DFT results

calcium at the coincidence-lattice interface between the (001) faces of Mo and TiN (minimum-energy site, areal solute density 1/0.79 nm⁻², commensurate 8:9 surface cells, θ = 45°, ε(TiN) = -0.7%, -0.7%) was studied in DFT-r2SCAN (remark: an idealized interface, with no sites tried inside the TiN), where its shortest Ca–N interatomic distance involving the solute equals 2.37 Å, its shortest Ca–Mo interatomic distance involving the solute equals 2.96 Å, its shortest Ca–Ti interatomic distance involving the solute equals 3.17 Å, its Bader charge on the Ca solute atom equals 1.24 e and its Voronoi cell volume of the Ca solute equals 19.2 Å^3.